Simulation summary

| crystal | symmetry | case | functional | remark | result |
|---|---|---|---|---|---|
| LaH2Br | R-3m, #166 | under 1.5 GPa | HSE06+D3 | - | lattice parameter a 3.988 Å; cell parameter along the c axis 30.97 Å; D_calc 5.159 g cm⁻³; nearest-neighbor distance averaged over all atoms 2.505 Å; shortest H–neighbor distance in the first coordination shell 2.315 Å; distance from H to its farthest first-shell neighbor 2.670 Å |
| Pb2Mn2S3Te | Pm | - | DFT (PBEsol) | - | volume 25.4 Å³ per atom |
| ordered W0.75Mo0.25S1.25Se0.75 | P3m1, #156 | uniaxial strain ε = +0.8% along [11-20] | GFN1-xTB (tight binding) | doubtful: it relaxed to a cell whose proportions differ from the given one's by over 8% | softest optical mode frequency at q = 0 (negative if unstable) 14.57 1/cm |
| AgAl3 | P4/nmm | - | EAM (force field) | - | volume 16.6 Å³ per atom |
| CsCdAs | C2/m, #12 | - | r2SCAN meta-GGA | without LO-TO splitting | maximum zone-center phonon frequency (no LO-TO splitting) 207 1/cm |
| ScPt2Zn | P4/mmm | - | DFT (PBEsol) | - | softest optical mode frequency at q = 0 (negative if unstable) 101.3 1/cm |
| KOsF6 | R-3 | - | SevenNet-0 (machine-learned potential) | without LO-TO splitting | maximum zone-center phonon frequency (no LO-TO splitting) 612 1/cm |
| BiSbIn2S6 | Pm, #6 | - | WC | - | calculated energy gap 0.85 eV |
| barium hexafluorosilicate (BaSiF6) | Fm-3m, #225 | - | N12 | - | polycrystalline shear modulus in the Voigt-Reuss-Hill approximation 17.84 GPa; Young's modulus E in the Hill approximation 47.74 GPa; elastic stiffness c11 122.3 GPa; elastic stiffness c12 12.39 GPa; elastic stiffness c44 6.38 GPa |
| Rh3Sn | Pm-3m, #221 | - | HSE06 hybrid DFT | - | bulk elastic modulus 230 GPa |
| MgZnSb2O7 | C2, #5 | - | DFT (PBEsol) | - | electron effective mass 0.30 m0 |
| GaAl2P2Sb | I-4m2, #119 | uniaxially strained by -3.6% along [001], zero transverse strain | PET-MAD-S 1.6+D3(BJ) (machine-learned potential) | - | energy relative to the unstrained structure 10.37 meV/atom; uniaxial normal stress (compression negative) -4.085 GPa |
| Ca2ZnO3 | Immm, #71 | - | BEEF-vdW | without LO-TO splitting | maximum zone-center phonon frequency (no LO-TO splitting) 660 1/cm |
| β-CoGa | - | [001]–[110] shear strain: +2.25% | optB88-vdW | - | softest optical mode frequency at q = 0 (negative if unstable) 211.2 1/cm |
| Ni2Au | I4/mmm, #139 | - | EAM (force field) | - | bulk elastic modulus 132 GPa |
| ordered Mg0.25Cd0.75S0.5Se0.5 | R3m, #160 | - | HSE06 hybrid DFT | - | volume 21.0 Å³ per atom |